According to DFT-PBEsol, CaAuLi in Imm2 (at 3 GPa) (remark: without LO-TO splitting) has a highest-frequency Γ mode without LO–TO splitting of 397 cm-1. According to DFT-PBEsol, In$_{2}$GaSbAs$_{2}$ in Imm2, No. 44 has a calculated band-gap energy of 0.0 eV. According to DFT (r2SCAN), LiSnF$_{3}$ in R3m, No. 160 has a directionally averaged lattice thermal conductivity κ$_{L}$ at room temperature of 2.359 W/(m·K), a lattice thermal conductivity perpendicular to the c axis at room temperature of 2.387 W/(m·K), a κ$_{ph}$ ∥ c at room temperature of 2.302 W/(m·K) and an average κ$_{L}$ at room temperature (isotopically pure) of 2.372 W/(m·K). According to DFT (r2SCAN), TaWMo$_{2}$As$_{4}$ in Pmm2, No. 25 has a bulk resistivity at room temperature of 28 uOhm cm. At the SOGGA level, CdSiN$_{2}$ in I-42d, No. 122 (ε$_{biax}$ = -1.2% in the (001) plane) shows a volume per atom of 12 Å^3/atom. At the WC level, TaVNb$_{2}$W$_{2}$C$_{6}$ in Amm2, No. 38 (remark: doubtful: it includes the strain energy of another functional's geometry) shows a mixing energy relative to TaNbWC$_{3}$ and VNbWC$_{3}$ in the I4mm structure of 4.934 meV atom⁻¹. According to r2SCAN+D3(BJ), magnesium iodide (MgI$_{2}$) in R-3m, No. 166 has a lowest optical-branch frequency at the BZ center (negative for an imaginary mode) of 65.06 cm-1. According to TM, beta-silicon nitride in P6$_{3}$/m, No. 176 (ε$_{biax}$ = +0.5% in the (0001) plane) has a calculated band-gap energy of 4.5 eV. Measurements on unstrained Si3N4 (amorphous) find a band gap of 5.0 eV (approximate value). According to rVV10, Hf3ZrV2N6 in P-6m2 has a calculated band-gap energy of 0.0 eV. According to r2SCAN+D3(BJ), LiAgGeO$_{3}$ in P2$_{1}$2$_{1}$2$_{1}$, No. 19 has a formation energy of -1.5 eV atom⁻¹. At the hybrid DFT (HSE06) level, Cd$_{3}$Zn$_{3}$SeTe$_{5}$ in P3m1, No. 156 (at 1 GPa) (remark: without LO-TO splitting) shows a highest-frequency Γ mode without LO–TO splitting of 223 cm-1. At the r2SCAN+rVV10+SOC level, CsPb2F5 in I4/mmm shows a formation energy of -2.6 eV atom⁻¹. According to hybrid DFT (HSE06), tetragonal cadmium diphosphide has a formation energy of -0.2 eV atom⁻¹. According to HISS, Na$_{2}$HgSiS$_{4}$ in I-42m, No. 121 has a volume per atom of 24 Å^3/atom. According to r2SCAN+D4, GaAsS₄ in No. 82 (remark: without LO-TO splitting) has a highest-frequency Γ mode without LO–TO splitting of 412 cm-1. At the DFT-PBEsol level, InAlTe$_{3}$ in R3c, No. 161 (remark: without LO-TO splitting) shows a highest-frequency Γ mode without LO–TO splitting of 251 cm-1. According to DFT-PBEsol, Ba$_{2}$OsInO$_{6}$ in Fm-3m, No. 225 (remark: not the ground state) has a largest local spin magnetic moment μ$_{spin}$ of 1.483 μ_B. At the rev-vdW-DF2 level, MgTiPt$_{6}$ in P4/mmm, No. 123 shows a formation energy of -0.8 eV atom⁻¹. At the TM level, Sc2ZrIn in P4/mmm shows a DOS near E$_{F}$ (about ±0.2 eV) of 0.915 states/eV per atom and an average electron speed at the Fermi level of 2.952 10⁵ m/s. According to PET-OMat-S (machine-learned potential), YCuSnS₃ in No. 40 has a lowest optical-branch frequency at the BZ center (negative for an imaginary mode) of 53.47 cm-1. At the DFT (r2SCAN) level, SrCu2P in I-4m2 shows a phonon contribution to the basal-plane electrical resistivity at room temperature of 70.52 uOhm cm, a phonon-limited resistivity along the c axis at room temperature of 57.42 uOhm cm, a λ$_{ep}$ of 0.703 and a conduction-electron mean free path at room temperature of 3.573 nm. At the WC level, Ag$_{2}$HgGeS$_{2}$Se$_{2}$ in Fmm2, No. 42 (remark: without LO-TO splitting) shows a highest-frequency Γ mode without LO–TO splitting of 345 cm-1. According to PET-OMat-S (machine-learned potential), Li2ZnSnSe2Te2 in C2 has a lowest optical-branch frequency at the BZ center (negative for an imaginary mode) of 56.47 cm-1. According to DFT-PBEsol, Ti$_{3}$VCr$_{2}$N$_{6}$ in C2/m, No. 12 (remark: doubtful) has a mixing energy relative to TiCrN$_{2}$ and TiVN$_{2}$ in the R-3m structure of 18.98 meV atom⁻¹, a Poisson's ratio from the Hill-averaged bulk and shear moduli of 0.264, an aggregate compressional wave velocity V$_{P}$ of 9.245 km s⁻¹, a speed of sound (shear waves, polycrystal) of 5.236 km s⁻¹ and a Debye temperature from elastic constants of 838.9 K.